{"formula": "CuMnTe₂", "sg": "P4̄m2", "case": "neutral native Cu interstitial (Cuᵢ), 32-atom host supercell", "xc": "LDA", "density of states within about 0.4 eV of the Fermi level [states/eV per atom]": 0.405, "spin polarisation near the Fermi level [%]": 74.15, "net spin moment of the cell [μB]": 33.04, "largest spin moment on one atom [μB]": 4.409}
{"formula": "Mg₂Co₃Ga(101̄0) slab", "sg": "P6₃/mmc", "case": "8.4 Å slab", "xc": "r²SCAN", "remark": "doubtful", "work function [eV]": 3.78}